Computed values

Formula & Symmetry & Functional & Calculated band gap [eV] & lab value \\
\hline
Ba$_{2}$CaHf$_{3}$O$_{9}$ & P-3m1 & HSE06 & 5.21 & - \\
SrTiO3 & P4mm & GW (G0W0@PBE) & 3.38 & SrTiO3 (perovskite): band gap 3.2 eV (n-type anode, band-gap light photon energy) \\